the N-for-O substitution in amorphous Ga-Zn oxide with 1 Ga to every 1 Zn was studied in r2SCAN meta-GGA (remark: a learned potential made the glass; not checked against measurements, and a related check on crystals missed), where its standard deviation of the ε(+1/-1) transition level across defect sites equals 0.29 eV and its standard deviation σ of the site-resolved (+1/-1) charge-state transition levels referenced to the valence-band maximum equals 0.26 eV.
H_i in a-In-Ge-O (In:Ge = 5:1) was studied in DD-PBE0 (remark: a learned potential made the glass; not checked against measurements), where its width (standard deviation) of the distribution of (+1/-1) transition levels over sites (charge -1 limited to the hydride form) equals 0.19 eV.
O_i in a-Ga-Zn-O (Ga:Zn = 1:2) was studied in HISS (remark: a learned potential made the glass; not checked against measurements, and a related check on crystals missed), where its standard deviation of the ε(0/-2) transition level across defect sites equals 0.20 eV and its standard deviation σ of the site-resolved (0/-2) charge-state transition levels referenced to the valence-band maximum equals 0.20 eV.